DFT results

Rb2CdNiF6 (#225) by hybrid DFT (HSE06) (remark: not the ground state) -> shear modulus (VRH average) 32.64 GPa, Young's modulus (Voigt–Reuss–Hill average) 84.60 GPa, C11 124.2 GPa, C12 41.50 GPa, C44 27.84 GPa, maximum atom-resolved spin moment 1.803 μB
VMnCoSi (F-43m) by PET-OMat-S (machine-learned potential) -> shear modulus (VRH average) 74.74 GPa, Young's modulus (Voigt–Reuss–Hill average) 201.2 GPa, C11 269.6 GPa, C12 190.9 GPa, C44 114.7 GPa, Hill-averaged Poisson ratio 0.346
Ta5W2 (#166) by PET-OMAD-S (machine-learned potential) -> shear modulus (VRH average) 42.12 GPa, Young's modulus (Voigt–Reuss–Hill average) 118.1 GPa, C11 255.0 GPa, C12 176.0 GPa, C13 166.6 GPa, C33 271.8 GPa
LiLuSTe (#156) by PET-OMAD-S+D3(BJ) (machine-learned potential) -> shear modulus (VRH average) 9.95 GPa, Young's modulus (Voigt–Reuss–Hill average) 27.82 GPa, C11 65.82 GPa, C12 35.30 GPa, C13 36.02 GPa, C33 63.63 GPa
K3H2Cl (#164) by hybrid DFT (HSE06) -> shear modulus (VRH average) 9.69 GPa, Young's modulus (Voigt–Reuss–Hill average) 23.76 GPa, C11 26.11 GPa, C12 8.54 GPa, C13 8.59 GPa, C33 26.63 GPa
Co2Ni5Pt3Cu6 (P1) by MACE-MPA-0 (machine-learned potential) -> shear modulus (VRH average) 71.77 GPa, Young's modulus (Voigt–Reuss–Hill average) 189.5 GPa, highest zone-center phonon frequency of the computed cell 242.4 cm⁻¹, mixing enthalpy with respect to Cm CoNi4Cu3 and Cm CoPt4Cu3 -14.47 meV per atom, Hill-averaged Poisson ratio 0.320, longitudinal wave velocity of the polycrystalline aggregate 4.842 km s⁻¹
ordered In0.5Ga0.5As0.25Sb0.75 (#38) by DFT (PBEsol) -> shear modulus (VRH average) 25.52 GPa, Young's modulus (Voigt–Reuss–Hill average) 65.27 GPa, Hill-averaged Poisson ratio 0.279, empirical Vickers hardness estimate 3.853 GPa
Y3AuAl3Si2 (#189) by SevenNet-l3i5 (machine-learned potential) -> shear modulus (VRH average) 29.20 GPa, Young's modulus (Voigt–Reuss–Hill average) 78.63 GPa, C11 110.7 GPa, C12 68.37 GPa, C13 70.06 GPa, C33 133.2 GPa
Cd6Te5Se (Cm) by PET-OMat-S (machine-learned potential) -> shear modulus (VRH average) 13.16 GPa, Young's modulus (Voigt–Reuss–Hill average) 35.17 GPa, highest zone-center phonon frequency of the computed cell 162.1 cm⁻¹, Hill-averaged Poisson ratio 0.336, longitudinal wave velocity of the polycrystalline aggregate 3.123 km s⁻¹, transverse wave speed c_T in a polycrystalline solid 1.552 km s⁻¹
SrNbNO2 (#108) by hybrid DFT (HSE06) -> shear modulus (VRH average) 85.08 GPa, Young's modulus (Voigt–Reuss–Hill average) 204.0 GPa, C11 280.5 GPa, C12 73.42 GPa, C13 72.88 GPa, C33 113.8 GPa
Mg4ZnSn3 (#123) by PET-OMAD-S (machine-learned potential) -> shear modulus (VRH average) 12.74 GPa, Young's modulus (Voigt–Reuss–Hill average) 35.11 GPa, C11 75.20 GPa, C12 29.39 GPa, C13 39.53 GPa, C33 64.02 GPa
BaAu2AgGa (#119) by PET-OMAD-S (machine-learned potential) -> shear modulus (VRH average) 12.37 GPa, Young's modulus (Voigt–Reuss–Hill average) 34.96 GPa, C11 79.54 GPa, C12 53.10 GPa, C13 64.96 GPa, C33 91.95 GPa
Hf6FeNi (#139) by PET-OMat-S (machine-learned potential) -> shear modulus (VRH average) 49.94 GPa, Young's modulus (Voigt–Reuss–Hill average) 131.1 GPa, C11 173.2 GPa, C12 97.46 GPa, C13 85.21 GPa, C33 168.8 GPa
CrCo2 (#63) by PET-OMat-S (machine-learned potential) -> shear modulus (VRH average) 113.4 GPa, Young's modulus (Voigt–Reuss–Hill average) 289.3 GPa, Hill-averaged Poisson ratio 0.276, longitudinal wave velocity of the polycrystalline aggregate 6.436 km s⁻¹, transverse wave speed c_T in a polycrystalline solid 3.581 km s⁻¹, Debye temperature derived from elastic moduli 539.9 K
Mg5Pd (P4/mmm) by SevenNet-0 (machine-learned potential) -> shear modulus (VRH average) 13.71 GPa, Young's modulus (Voigt–Reuss–Hill average) 37.58 GPa, C11 69.48 GPa, C12 40.20 GPa, C13 42.26 GPa, C33 52.71 GPa
RhAsP (#14) by PET-OMAD-S (machine-learned potential) -> shear modulus (VRH average) 85.93 GPa, Young's modulus (Voigt–Reuss–Hill average) 216.2 GPa, Hill-averaged Poisson ratio 0.258, longitudinal wave velocity of the polycrystalline aggregate 6.047 km s⁻¹, transverse wave speed c_T in a polycrystalline solid 3.452 km s⁻¹, Debye temperature derived from elastic moduli 453.0 K
Pd2AsSe (#14) by MACE-MPA-0 (machine-learned potential) -> shear modulus (VRH average) 22.48 GPa, Young's modulus (Voigt–Reuss–Hill average) 61.87 GPa, Hill-averaged Poisson ratio 0.376, longitudinal wave velocity of the polycrystalline aggregate 3.700 km s⁻¹, transverse wave speed c_T in a polycrystalline solid 1.648 km s⁻¹, Debye temperature derived from elastic moduli 209.7 K
Ta5Mn4Fe (P4/mmm) by PET-OMat-S (machine-learned potential) -> shear modulus (VRH average) 100.3 GPa, Young's modulus (Voigt–Reuss–Hill average) 261.8 GPa, C11 402.1 GPa, C12 137.4 GPa, C13 134.4 GPa, C33 399.2 GPa
Ba2PtPd (P21/m) by SG4 -> shear modulus (VRH average) 16.69 GPa, Young's modulus (Voigt–Reuss–Hill average) 43.81 GPa, Hill-averaged Poisson ratio 0.313, longitudinal wave velocity of the polycrystalline aggregate 2.697 km s⁻¹, transverse wave speed c_T in a polycrystalline solid 1.408 km s⁻¹, Debye temperature derived from elastic moduli 153.7 K
Cs2AgAuCl2Br4 (#139) by PET-OMat-S+D3(BJ) (machine-learned potential) -> shear modulus (VRH average) 5.61 GPa, Young's modulus (Voigt–Reuss–Hill average) 15.10 GPa, C11 26.03 GPa, C12 21.90 GPa, C13 7.00 GPa, C33 25.61 GPa
ordered MgS0.6Te0.2Se0.2 (#44) by PET-OMat-S (machine-learned potential) -> shear modulus (VRH average) 41.12 GPa, Young's modulus (Voigt–Reuss–Hill average) 101.1 GPa, highest zone-center phonon frequency of the computed cell 328.4 cm⁻¹, mixing enthalpy with respect to Immm Mg5S3Se2 and Immm Mg5S3Te2 11.52 meV per atom, Hill-averaged Poisson ratio 0.229, longitudinal wave velocity of the polycrystalline aggregate 5.797 km s⁻¹
CuAgAl2S3Te (#1) by DFT (r2SCAN) -> shear modulus (VRH average) 26.07 GPa, Young's modulus (Voigt–Reuss–Hill average) 69.37 GPa, mixing enthalpy with respect to C2 Cu2Al2S3Te and C2 Ag2Al2S3Te 11.99 meV per atom, Hill-averaged Poisson ratio 0.330, longitudinal wave velocity of the polycrystalline aggregate 4.899 km s⁻¹, transverse wave speed c_T in a polycrystalline solid 2.466 km s⁻¹
Al2NP (#160) by MACE-MPA-0 (machine-learned potential) -> shear modulus (VRH average) 53.12 GPa, Young's modulus (Voigt–Reuss–Hill average) 137.8 GPa, C11 174.6 GPa, C12 76.65 GPa, C13 67.10 GPa, C33 262.1 GPa
ScCuSnS3 (Cmc21) by MACE-MPA-0 (machine-learned potential) -> shear modulus (VRH average) 24.05 GPa, Young's modulus (Voigt–Reuss–Hill average) 58.30 GPa, Hill-averaged Poisson ratio 0.212, longitudinal wave velocity of the polycrystalline aggregate 3.915 km s⁻¹, transverse wave speed c_T in a polycrystalline solid 2.366 km s⁻¹, Debye temperature derived from elastic moduli 283.0 K
LaY2Ag6Al6 (Fmmm) by PET-OMat-S (machine-learned potential) -> shear modulus (VRH average) 15.85 GPa, Young's modulus (Voigt–Reuss–Hill average) 44.59 GPa, highest zone-center phonon frequency of the computed cell 276.8 cm⁻¹, mixing enthalpy with respect to I4/mmm YAg2Al2 and I4/mmm LaAg2Al2 2.229 meV per atom, Hill-averaged Poisson ratio 0.407, longitudinal wave velocity of the polycrystalline aggregate 4.102 km s⁻¹
Pd10Pb2BiSb (#139) by MACE-MPA-0 (machine-learned potential) -> shear modulus (VRH average) 30.17 GPa, Young's modulus (Voigt–Reuss–Hill average) 83.02 GPa, highest zone-center phonon frequency of the computed cell 190.7 cm⁻¹, mixing enthalpy with respect to P4/mmm Pd5PbSb and P4/mmm Pd5PbBi 6.474 meV per atom, Hill-averaged Poisson ratio 0.376, longitudinal wave velocity of the polycrystalline aggregate 3.639 km s⁻¹
Sr2MgSb2 (#36) by PET-MAD-S 1.6+D3(BJ) (machine-learned potential) -> shear modulus (VRH average) 21.52 GPa, Young's modulus (Voigt–Reuss–Hill average) 53.00 GPa, Hill-averaged Poisson ratio 0.232, longitudinal wave velocity of the polycrystalline aggregate 3.732 km s⁻¹, transverse wave speed c_T in a polycrystalline solid 2.205 km s⁻¹, Debye temperature derived from elastic moduli 226.2 K
Pt2NiCuAl6 (Cm) by SevenNet-0 (machine-learned potential) -> shear modulus (VRH average) 32.71 GPa, Young's modulus (Voigt–Reuss–Hill average) 90.16 GPa, Hill-averaged Poisson ratio 0.378, longitudinal wave velocity of the polycrystalline aggregate 4.796 km s⁻¹, transverse wave speed c_T in a polycrystalline solid 2.123 km s⁻¹, Debye temperature derived from elastic moduli 286.6 K
VMoF6 (#148) by DFT (PBEsol) -> shear modulus (VRH average) 26.56 GPa, Young's modulus (Voigt–Reuss–Hill average) 59.69 GPa, C11 54.73 GPa, C12 -9.28 GPa, C13 26.91 GPa, C33 76.33 GPa
LuCuO3 (#62) by MACE-MPA-0 (machine-learned potential) -> shear modulus (VRH average) 42.14 GPa, Young's modulus (Voigt–Reuss–Hill average) 111.1 GPa, Hill-averaged Poisson ratio 0.319, longitudinal wave velocity of the polycrystalline aggregate 4.289 km s⁻¹, transverse wave speed c_T in a polycrystalline solid 2.212 km s⁻¹, Debye temperature derived from elastic moduli 331.1 K
Cd2HgSeTe2 (#36) by PET-OMat-S (machine-learned potential) -> shear modulus (VRH average) 13.37 GPa, Young's modulus (Voigt–Reuss–Hill average) 35.78 GPa, Hill-averaged Poisson ratio 0.338, longitudinal wave velocity of the polycrystalline aggregate 2.988 km s⁻¹, transverse wave speed c_T in a polycrystalline solid 1.478 km s⁻¹, Debye temperature derived from elastic moduli 152.0 K
W6Ni7 (#166) by EAM (force field) -> shear modulus (VRH average) 90.26 GPa, Young's modulus (Voigt–Reuss–Hill average) 237.2 GPa, C11 367.2 GPa, C12 160.3 GPa, C13 131.6 GPa, C33 334.6 GPa